Simulation summary

SbCl$_5$ (space group P2$_1$/c, No. 14) by HSE06+D3 -> computed energy gap 3.17 eV
W$_2$Ru$_5$Ni (space group Amm2, No. 38) by r2SCAN+rVV10 (remark: doubtful: the average over energy may be far from the value at the Fermi level itself, and can even change the other way) -> mean density of states in a window of roughly ±0.2 eV centred on E$_F$ 0.625 states/eV per atom
Ba$_2$RuCdN (space group P4/mmm, No. 123), in the unit cell of Ba$_2$RuZnN by r2SCAN+SOC -> computed energy gap 0.00 eV
Mg$_4$Ta$_4$FeRu$_3$Ni$_4$ (space group P-43m, No. 215) by GGA-PBEsol -> mean density of states in a window of roughly ±0.4 eV centred on E$_F$ 0.673 states/eV per atom